Calculated properties

Formula; Symmetry; System; experiment; Theory; Result
CdMg₅Te₆; C2, #5; -; -; LDA; "lattice constant a 7.216 Å; lattice constant b 4.213 Å; lattice constant c 20.43 Å"
InGa₂N₃; P3m1, #156; Mg_In defect (site 1 of 2), substitution level 1/6; -; LDA; substitution energy -0.68 eV
Pd₂NiIr₅Si₈; Cm, #8; -; -; GGA-PBEsol; "mean distance from Ni to its 10 nearest neighbours 2.564 Å; mean distance from Ir to its 10 nearest neighbours 2.621 Å"
CsHgBr₃; P6₃/mmc, #194; -; -; PET-MAD-S 1.6 (machine-learned potential); formation energy -1.30 eV per atom
Ta₂Nb₂CN₃; P3m1, #156; (112̄0)-oriented surface, t_film = 4.5 Å; -; GGA-PBE; surface energy 2.89 J/m²
HfSnS₂Se₂; P2/m, #10; 2D sheet, 4L; -; PBE+D3(BJ); work function 5.92 eV
Y₂AlSi₂; Immm, #71; Ga_Si defect, doped with 10% gallium; -; PW91; density of states within about 0.4 eV of the Fermi level 0.478 states/eV per atom
lonsdaleite germanium; -; (112̄0)-oriented surface, 6.0 Å layer with hydrogen surface passivation; -; PBE+rVV10L; computed band gap 1.91 eV
Cs₅Sr₂Sb₃; I4/mmm, #139; (100)-oriented surface, t_film = 11.7 Å; -; GGA-PBEsol; ionization energy 2.12 eV
manganese phosphide; Pnma, #62; -; formation enthalpy = -113 kJ/mol (B31, 298 K); GGA-PBEsol; formation energy -0.72 eV per atom
BiSbSeTe2; P2/m; sheet, 1 layer; -; PBE+D3(BJ); hole mass (harmonic mean over directions) 0.256 m_e
Cs₃OCl; Pnma, #62; (010)-oriented surface, t_film = 9.0 Å; -; GGA-PBE; surface energy 0.13 J/m²